HSE06 hybrid DFT predicts that a thin (10-11)-oriented layer of intermetallic Ti2Ta (t ≈ 9 Å, outermost Ti atoms replaced with Hf) has an E_vac − E_F of 4.57 eV.
HSE06 hybrid DFT gives the (110) surface of Zn3Al (P4/mmm) (11.8 Å film) an E_vac − E_F of 4.44 eV.
HSE06 hybrid DFT predicts that intermetallic Ta2Ni3Zn (10-10) (P63/mmc, no. 194) (t_film = 8.4 Å) has an E_vac − E_F of 4.31 eV.
HSE06 hybrid DFT gives intermetallic YbHg (1 1 0) (Pm-3m, no. 221) (t_film = 7.8 Å) an E_vac − E_F of 3.09 eV.
DFT (PBEsol) gives the (111) surface of HoTl3 (Pm-3m) (5.4 Å film) an E_vac − E_F of 3.59 eV.
DFT (PBEsol) predicts that intermetallic Au6Ag2Zn3 (1 0 0) (C2/m, no. 12) (t_film = 9.2 Å) has an E_vac − E_F of 4.69 eV.
r2SCAN meta-GGA gives intermetallic RuPt (10-11) (R-3m, no. 166) (t_film = 7.0 Å) an E_vac − E_F of 5.32 eV.
r2SCAN+D3(BJ) predicts that intermetallic Zr4NbPd3 (1 1 0) (P4/mmm, no. 123) (t_film = 12.0 Å) has an E_vac − E_F of 3.87 eV.
DFT (PBEsol) gives the (100) surface of Ti7Rh (Immm) (6.1 Å film) an E_vac − E_F of 3.53 eV.
rev-vdW-DF2 predicts that a thin (100)-oriented layer of intermetallic Ag4In5 (≈10-Å-thick layer) has an E_vac − E_F of 4.25 eV.
r2SCAN meta-GGA predicts that a thin (001)-oriented layer of intermetallic Ni4Au2Sn7 (film thickness ~8 Å, plane indexed on the ordered lattice) has an E_vac − E_F of 4.76 eV.
r2SCAN meta-GGA predicts that the (1 1 1) facet of titanium gallium oxide Ti6Ga2O (Fm-3m, no. 225) (t_film = 4.6 Å) has an E_vac − E_F of 4.51 eV.